Calculated properties

Q: What does PET-OMat-S (machine-learned potential) give for Sn3C6Si [R3m]?
A: The C11 is -113.3 GPa, the C12 is 426.7 GPa, the C13 is 63.68 GPa, the C33 is 334.8 GPa and the C44 is 25.30 GPa.

Task: estimate the HSE06 result for Ba2AuAl2 [R-3m].
Answer: C11 64.85 GPa, C12 26.06 GPa, C13 3.34 GPa, C33 29.99 GPa and C44 -5.70 GPa

Q: What does PET-OMAD-S (machine-learned potential) give for RbKAgRhH6 [P3m1]?
A: The C11 is 30.38 GPa, the C12 is 11.87 GPa, the C13 is 1.90 GPa, the C33 is 140.8 GPa and the C44 is -1.74 GPa.

Task: estimate the GFN1-xTB (tight binding) result for Cu2CaCl4 [P-42m].
Answer: C11 21.06 GPa, C12 20.05 GPa, C13 19.56 GPa, C33 37.20 GPa and C44 -3.14 GPa

Task: estimate the MACE-MPA-0 (machine-learned potential) result for Pb2In2O5 [P4/mmm].
Answer: C11 86.64 GPa, C12 211.2 GPa, C13 61.13 GPa, C33 134.7 GPa and C44 23.75 GPa

Task: estimate the PBEsol result for TaTi2C [P63/mmc] (remark: doubtful: the cell is unstable against strain in DFT).
Answer: C11 -189.5 GPa, C12 660.0 GPa, C13 86.98 GPa, C33 296.9 GPa and C44 13.80 GPa

Task: estimate the MACE-MPA-0 (machine-learned potential) result for Pb4Hg2Se5Te [P-3m1].
Answer: C11 51.55 GPa, C12 48.87 GPa, C13 35.48 GPa, C33 65.06 GPa and C44 -8.70 GPa

Q: What does SevenNet-l3i5 (machine-learned potential) give for Sc2AsO2 [I4/mmm]?
A: The C11 is 94.50 GPa, the C12 is 28.52 GPa, the C13 is 35.61 GPa, the C33 is 135.1 GPa and the C44 is -26.52 GPa.

Q: What does PBEsol give for TiPtPd [P4/nmm] (remark: doubtful: the cell is unstable against strain in DFT)?
A: The C11 is 201.7 GPa, the C12 is 238.0 GPa, the C13 is 164.7 GPa, the C33 is 276.5 GPa and the C44 is 80.06 GPa.

Q: What does MACE-MPA-0 (machine-learned potential) give for BiNbO4 [I41/a] (remark: doubtful: the cell is unstable against strain in DFT)?
A: The C11 is 203.8 GPa, the C12 is 114.3 GPa, the C13 is 79.69 GPa, the C33 is 189.4 GPa and the C44 is 26.20 GPa.

Task: estimate the r2SCAN result for K2ZnSnBi2 [P3m1] (remark: doubtful: the cell is unstable against strain in DFT).
Answer: C11 47.67 GPa, C12 18.68 GPa, C13 7.94 GPa, C33 30.41 GPa and C44 -19.83 GPa

Task: estimate the PBEsol result for Cs2KCu3As2 [R-3m].
Answer: C11 33.48 GPa, C12 12.87 GPa, C13 17.08 GPa, C33 47.50 GPa, C44 5.47 GPa and highest Γ-point phonon frequency of the simulation cell 287.7 1/cm

Q: What does PBEsol give for Sn2Ge3S2Se3 [R3m] (remark: doubtful: it relaxed to a cell whose proportions differ from the given one's by over 8%)?
A: The C11 is 104.9 GPa, the C12 is 24.29 GPa, the C13 is 32.95 GPa, the C33 is 56.75 GPa and the C44 is -27.59 GPa.

Task: estimate the PET-OMat-S (machine-learned potential) result for LaBiO2Te [I4mm].
Answer: C11 197.9 GPa, C12 49.27 GPa, C13 -3.97 GPa, C33 152.9 GPa and C44 -17.41 GPa

Q: What does PET-OMat-S (machine-learned potential) give for In3Al2N3Sb2 [R3m]?
A: The C11 is 104.5 GPa, the C12 is 58.37 GPa, the C13 is 25.64 GPa, the C33 is 65.94 GPa and the C44 is -0.33 GPa.

Q: What does rigid-ion Morse (force field) give for SrMgO2 [P4/nmm] (remark: doubtful: the cell is unstable against strain in DFT)?
A: The C11 is -114.0 GPa, the C12 is 371.3 GPa, the C13 is 34.71 GPa, the C33 is 166.9 GPa and the C44 is 27.29 GPa.

Q: What does PBEsol give for InCuSe2 [R-3m]?
A: The C11 is 60.98 GPa, the C12 is 28.84 GPa, the C13 is 42.50 GPa, the C33 is 183.7 GPa and the C44 is 1.47 GPa.

Q: What does HSE06 give for La2SrIn [P4/mmm] (remark: doubtful: the cell is unstable against strain in DFT)?
A: The C11 is 2.15 GPa, the C12 is 68.67 GPa, the C13 is 19.38 GPa, the C33 is 16.30 GPa and the C44 is 19.01 GPa.

Q: What does PET-OMat-S (machine-learned potential) give for LiBeAs [P63/mmc]?
A: The C11 is 54.99 GPa, the C12 is 111.7 GPa, the C13 is 41.90 GPa, the C33 is 109.6 GPa and the C44 is -9.78 GPa.

Task: estimate the PBEsol result for LiAgSe [P63/mmc] (remark: doubtful: the cell is unstable against strain in DFT).
Answer: C11 75.88 GPa, C12 109.9 GPa, C13 31.38 GPa, C33 40.10 GPa and C44 5.79 GPa

Q: What does PBEsol give for AuSn2In [I-4m2] (remark: doubtful: the cell is unstable against strain in DFT)?
A: The C11 is 53.78 GPa, the C12 is 85.50 GPa, the C13 is 64.14 GPa, the C33 is 75.59 GPa and the C44 is 6.21 GPa.

Q: What does AM05 give for LiAlS2 [R-3m] (remark: doubtful: the cell is unstable against strain in DFT)?
A: The C11 is 110.1 GPa, the C12 is 29.20 GPa, the C13 is 18.94 GPa, the C33 is 186.1 GPa and the C44 is -16.95 GPa.

Task: estimate the PET-MAD-S 1.6 (machine-learned potential) result for SrMg2As2 [I4/mmm].
Answer: C11 109.3 GPa, C12 13.49 GPa, C13 17.77 GPa, C33 87.79 GPa and C44 -1.47 GPa

Q: What does PET-OMat-S (machine-learned potential) give for Hf4CoAl [I422]?
A: The C11 is 126.0 GPa, the C12 is 132.9 GPa, the C13 is 101.1 GPa, the C33 is 126.2 GPa and the C44 is 22.33 GPa.

Task: estimate the MACE-MPA-0 (machine-learned potential) result for CdIr2Ge2 [I4/mmm].
Answer: C11 130.1 GPa, C12 121.4 GPa, C13 85.48 GPa, C33 149.9 GPa and C44 -1.18 GPa

Task: estimate the PBEsol result for InGaSb2 [P4/nmm] (remark: doubtful: the cell is unstable against strain in DFT).
Answer: C11 40.60 GPa, C12 59.34 GPa, C13 34.24 GPa, C33 84.43 GPa and C44 14.36 GPa

Q: What does PET-OMAD-S (machine-learned potential) give for BaSO4 [I41/amd]?
A: The C11 is 96.00 GPa, the C12 is 8.66 GPa, the C13 is 38.97 GPa, the C33 is 165.8 GPa and the C44 is 19.68 GPa.

Q: What does PBEsol give for MoVSi [P4/nmm] (remark: doubtful: the cell is unstable against strain in DFT)?
A: The C11 is 236.6 GPa, the C12 is 292.0 GPa, the C13 is 137.7 GPa, the C33 is 414.4 GPa and the C44 is 81.26 GPa.

Task: estimate the PET-OMat-S (machine-learned potential) result for CoNi2Ge3 [P4/mmm].
Answer: C11 151.2 GPa, C12 114.9 GPa, C13 113.4 GPa, C33 134.1 GPa and C44 -16.67 GPa

Q: What does SevenNet-l3i5 (machine-learned potential) give for VWCN [R-3m]?
A: The C11 is 449.4 GPa, the C12 is 430.4 GPa, the C13 is 351.5 GPa, the C33 is 583.9 GPa and the C44 is 23.61 GPa.

Q: What does PBEsol give for BaZrRhAl [F-43m] (remark: doubtful: the cell is unstable against strain in DFT)?
A: The C11 is 113.4 GPa, the C12 is 81.76 GPa and the C44 is -15.43 GPa.

Q: What does PBEsol give for IrZnCuGa [F-43m] (remark: doubtful: the cell is unstable against strain in DFT)?
A: The C11 is 167.2 GPa, the C12 is 191.7 GPa and the C44 is 89.64 GPa.